Simulation summary

NbTaSc2O8 in C222, orthorhombic by r2SCAN → ScTaO4–ScNbO4 mixing energy (I-4m2 endmembers as reference) 0.346 meV/atom